DD-r2SCAN + one-dimensional multiphonon theory with HSE06 coupling run on zinc-blende ZnSe, Fe substitutional on Zn, N↑ − N↓ equivalent to 5 μB at q = +1 and 4 μB at q = 0 (remark: such values missed their lab check badly, and real capture can be far faster) finished: direct multiphonon hole capture cross-section at 300 K, charge state 0 = 6.4e-17 cm²
HISS + one-dimensional multiphonon theory with HSE06 coupling run on rutile tin dioxide [P4_2/mnm, no. 136], Os substitutional on Sn, N↑ − N↓ equivalent to 3 μB at q = +1 and 2 μB at q = 0 (remark: such values missed their lab check badly, and real capture can be far faster) finished: electron capture cross section by direct multiphonon emission at 300 K for the defect in charge state +1 = 6e-16 cm²
DD-r2SCAN + one-dimensional multiphonon theory with HSE06 coupling run on 3C-silicon carbide, Co substitutional on Si, total magnetic moment 1 μB for q = 0 and 2 μB for q = -1, metastable configuration at q = -1 (remark: from an extrapolated curve; such values missed their lab check badly, and real capture can be far faster) finished: electron capture cross section by direct multiphonon emission at 300 K for the defect in charge state 0 = 4.2e-18 cm²
HSE06 + one-dimensional multiphonon theory run on cuprite cuprous oxide, Mg substitutional on Cu, total magnetic moment 1 μB for q = 0 and 0 μB for q = -1, metastable configuration at q = 0 (remark: such values missed their lab check badly, and real capture can be far faster) finished: electron capture cross section by direct multiphonon emission at 300 K for the defect in charge state 0 = 2.6e-14 cm², electron capture cross section by direct multiphonon emission at 150 K for the defect in charge state 0 = 2.1e-14 cm², electron capture cross section by direct multiphonon emission at 450 K for the defect in charge state 0 = 2.9e-14 cm², direct multiphonon electron capture coefficient at 300 K for the defect in charge state 0 = 3.3e-07 cm³/s, thermal activation energy of σn near 300 K, electron capture at q = 0 = 0.01 eV
HISS + one-dimensional multiphonon theory with HSE06 coupling run on m-zirconia, Zr self-interstitial, N↑ − N↓ equivalent to 0 μB at q = +4 and 1 μB at q = +3 (remark: an unsure charge correction; from an extrapolated curve; other routes probably dominate; such values missed their lab check badly, and real capture can be far faster) finished: electron capture cross section by direct multiphonon emission at 300 K for the defect in charge state +4 = 3.1e-21 cm²
HSE06 + one-dimensional multiphonon theory run on cubic yttrium oxide [Ia-3, no. 206], N substitutional on O, N↑ − N↓ equivalent to 1 μB at q = 0 and 0 μB at q = -1 (remark: the host also self-traps holes; other routes probably dominate; such values missed their lab check badly, and real capture can be far faster) finished: direct multiphonon hole capture cross-section at 300 K, charge state -1 = 4e-19 cm², direct multiphonon hole capture cross-section at 150 K, charge state -1 = 1.3e-19 cm², direct multiphonon hole capture cross-section at 450 K, charge state -1 = 1.7e-18 cm², direct multiphonon hole capture coefficient at 300 K for the defect in charge state -1 = 2.8e-12 cm³/s, local Arrhenius activation energy of the cross-section for capturing a hole at charge -1, near 300 K = 0.08 eV
HISS + one-dimensional multiphonon theory with HSE06 coupling run on monoclinic HfO2 [P21/c], In on Hf's site next to Lu on Hf's site, net spin 1 μB at charge -1 and 0 μB at charge -2, in a metastable form at charge -2 (remark: one charge is never the lowest (negative U); the pair isn't bound at some charges; the host also self-traps holes; from an extrapolated curve; near or past the s-wave limit, so it only shows fast capture; such values missed their lab check badly, and real capture can be far faster) finished: direct multiphonon hole capture cross-section at 300 K, charge state -2 = 2.7e-12 cm²
HISS + one-dimensional multiphonon theory with HSE06 coupling run on cubic scandium oxide, interstitial H atom, N↑ − N↓ equivalent to 1 μB at q = 0 and 0 μB at q = -1 (remark: one charge is never the lowest (negative U); from an extrapolated curve; other routes probably dominate; depends on where the coupling is taken; such values missed their lab check badly, and real capture can be far faster) finished: direct multiphonon hole capture cross-section at 300 K, charge state -1 = 1.1e-16 cm²
r2SCAN + one-dimensional multiphonon theory with HSE06 coupling run on ordered Hf0.5Zr0.5O2 [Pc, no. 7], Sc–vacancy defect pair (Sc_Hf–Vac_O), at an O site coordinated by 2 Hf and 1 Zr (mean distance 2.11 Å), magnetic moment 1 μB in charge state +2 and 0 μB in charge state +1 (remark: one charge would lose its carrier to a band; the host also self-traps holes; from an extrapolated curve; such values missed their lab check badly, and real capture can be far faster) finished: direct multiphonon hole capture cross-section at 300 K, charge state +1 = 2.8e-22 cm²
DD-r2SCAN + one-dimensional multiphonon theory with HSE06 coupling run on diamond-cubic germanium [Fd-3m, no. 227], P–P defect pair (P_Ge–P_Ge), N↑ − N↓ equivalent to 1 μB at q = +1 and 0 μB at q = 0 (remark: the pair isn't bound at some charges; other routes probably dominate; depends on where the coupling is taken; such values missed their lab check badly, and real capture can be far faster) finished: direct multiphonon hole capture cross-section at 300 K, charge state 0 = 1.7e-21 cm²
r2SCAN + one-dimensional multiphonon theory with HSE06 coupling run on beta-silicon nitride, B–O defect pair (B_Si–O_N), N site surrounded by 3 Si atoms averaging 1.74 Å away, m_tot(q = -1) = 1 μB, m_tot(q = -2) = 0 μB, q = -1 not in its ground-state configuration (remark: one charge is never the lowest (negative U); the pair isn't bound at some charges; such values missed their lab check badly, and real capture can be far faster) finished: electron capture cross section by direct multiphonon emission at 300 K for the defect in charge state -1 = 2.7e-17 cm²
DD-r2SCAN + one-dimensional multiphonon theory with HSE06 coupling run on tetragonal strontium titanate [I4/mcm, no. 140], vanadium substitutional on Ti, N↑ − N↓ equivalent to 0 μB at q = +1 and 1 μB at q = 0 (remark: depends on the cell's size; may include a distortion of the host itself; such values missed their lab check badly, and real capture can be far faster) finished: direct multiphonon hole capture cross-section at 300 K, charge state 0 = 1.2e-18 cm²
HSE06 + one-dimensional multiphonon theory run on zinc-blende gallium phosphide, Rh substitutional on Ga, N↑ − N↓ equivalent to 0 μB at q = +2 and 1 μB at q = +1 (remark: such values missed their lab check badly, and real capture can be far faster) finished: direct multiphonon hole capture cross-section at 300 K, charge state +1 = 3.2e-16 cm², direct multiphonon hole capture cross-section at 150 K, charge state +1 = 1.1e-16 cm², direct multiphonon hole capture cross-section at 450 K, charge state +1 = 4.7e-16 cm², direct multiphonon hole capture coefficient at 300 K for the defect in charge state +1 = 4.6e-09 cm³/s, local Arrhenius activation energy of the cross-section for capturing a hole at charge +1, near 300 K = 0.03 eV
DD-r2SCAN + one-dimensional multiphonon theory with HSE06 coupling run on anatase titanium dioxide [I4_1/amd, no. 141], Ti vacancy defect, total magnetic moment 1 μB for q = -1 and 0 μB for q = -2, metastable configuration at q = -2 (remark: one charge is never the lowest (negative U); the host also self-traps holes; from an extrapolated curve; other routes probably dominate; such values missed their lab check badly, and real capture can be far faster) finished: direct multiphonon hole capture cross-section at 300 K, charge state -2 = 2.3e-16 cm²
r2SCAN + one-dimensional multiphonon theory with HSE06 coupling run on diamond cubic silicon, Al–Si defect pair (Al_Si–Si_i), N↑ − N↓ equivalent to 1 μB at q = +2 and 0 μB at q = +1 (remark: it has rearranged away from the named sites; one charge would lose its carrier to a band; other routes probably dominate; such values missed their lab check badly, and real capture can be far faster) finished: direct multiphonon hole capture cross-section at 300 K, charge state +1 = 2.1e-22 cm²
DD-r2SCAN + one-dimensional multiphonon theory with HSE06 coupling run on wurtzite gallium nitride, Li–Zn defect pair (Li_Ga–Zn_Ga), N↑ − N↓ equivalent to 1 μB at q = -2 and 0 μB at q = -3 (remark: the pair isn't bound at some charges; other routes probably dominate; depends on where the coupling is taken; such values missed their lab check badly, and real capture can be far faster) finished: electron capture cross section by direct multiphonon emission at 300 K for the defect in charge state -2 = 5.3e-21 cm²
r2SCAN + one-dimensional multiphonon theory with HSE06 coupling run on α-quartz silica, Ge–Na defect pair (Ge_Si–Na_i), total magnetic moment 1 μB for q = 0 and 0 μB for q = -1, metastable configuration at q = -1 (remark: one charge is never the lowest (negative U); such values missed their lab check badly, and real capture can be far faster) finished: electron capture cross section by direct multiphonon emission at 300 K for the defect in charge state 0 = 4e-14 cm²
HISS + one-dimensional multiphonon theory with HSE06 coupling run on fluorite ceria, Sc substitutional on Ce, N↑ − N↓ equivalent to 2 μB at q = +1 and 1 μB at q = 0 (remark: the same atoms are lower as another defect; the carrier changes its orbital on the way; from an extrapolated curve; other routes probably dominate; such values missed their lab check badly, and real capture can be far faster) finished: electron capture cross section by direct multiphonon emission at 300 K for the defect in charge state +1 = 2.7e-20 cm²
HSE06 + one-dimensional multiphonon theory run on wurtzite zinc oxide, Tc substitutional on Zn, total magnetic moment 3 μB for q = +2 and 4 μB for q = +1, metastable configuration at q = +2 (remark: from an extrapolated curve; such values missed their lab check badly, and real capture can be far faster) finished: electron capture cross section by direct multiphonon emission at 300 K for the defect in charge state +2 = 2e-14 cm², electron capture cross section by direct multiphonon emission at 150 K for the defect in charge state +2 = 1.6e-14 cm², electron capture cross section by direct multiphonon emission at 450 K for the defect in charge state +2 = 2.2e-14 cm², direct multiphonon electron capture coefficient at 300 K for the defect in charge state +2 = 4.8e-07 cm³/s, thermal activation energy of σn near 300 K, electron capture at q = +2 = 0.01 eV
r2SCAN + one-dimensional multiphonon theory with HSE06 coupling run on IGZO [P2/m, no. 10], F–F defect pair (F_i–F_i), cation-ordered structure, total magnetic moment 1 μB for q = -1 and 0 μB for q = -2, metastable configuration at q = -2 (remark: one charge is never the lowest (negative U); from an extrapolated curve; other routes probably dominate; near or past the s-wave limit, so it only shows fast capture; such values missed their lab check badly, and real capture can be far faster) finished: direct multiphonon hole capture cross-section at 300 K, charge state -2 = 2.6e-14 cm²
HSE06 + one-dimensional multiphonon theory run on zinc-blende CdTe [F-43m], Re on Cd's site, net spin 4 μB at charge +1 and 5 μB at charge 0, in a metastable form at charge +1 (remark: from an extrapolated curve; such values missed their lab check badly, and real capture can be far faster) finished: direct multiphonon hole capture cross-section at 300 K, charge state 0 = 1.3e-15 cm², direct multiphonon hole capture cross-section at 150 K, charge state 0 = 9.2e-17 cm², direct multiphonon hole capture cross-section at 450 K, charge state 0 = 3.2e-15 cm², direct multiphonon hole capture coefficient at 300 K for the defect in charge state 0 = 1.7e-08 cm³/s, local Arrhenius activation energy of the cross-section for capturing a hole at charge 0, near 300 K = 0.07 eV
r2SCAN + one-dimensional multiphonon theory with HSE06 coupling run on ZnTe [F-43m], Cl on Te's site, net spin 1 μB at charge 0 and 0 μB at charge -1 (remark: one charge is never the lowest (negative U); one vibration describes it poorly; such values missed their lab check badly, and real capture can be far faster) finished: electron capture cross section by direct multiphonon emission at 300 K for the defect in charge state 0 = 4.7e-17 cm²
r2SCAN + one-dimensional multiphonon theory with HSE06 coupling run on alpha-alumina, As substitutional on O, N↑ − N↓ equivalent to 0 μB at q = +1 and 1 μB at q = 0 (remark: a lower electronic state was found; one vibration describes it poorly; other routes probably dominate; depends on where the coupling is taken; such values missed their lab check badly, and real capture can be far faster) finished: electron capture cross section by direct multiphonon emission at 300 K for the defect in charge state +1 = 4.4e-19 cm²
r2SCAN + one-dimensional multiphonon theory with HSE06 coupling run on rutile GeO2 [P42/mnm], Hg on Ge's site, net spin 1 μB at charge -1 and 0 μB at charge -2 (remark: other routes probably dominate; such values missed their lab check badly, and real capture can be far faster) finished: electron capture cross section by direct multiphonon emission at 300 K for the defect in charge state -1 = 9.1e-21 cm²